Crystal; Space group; Case; Method; Calculated smallest direct gap [eV]
Ge7 Si6 Sn1; R3; (0001) biaxial strain, ε = -1.6%; PBE0@PBE; 2.627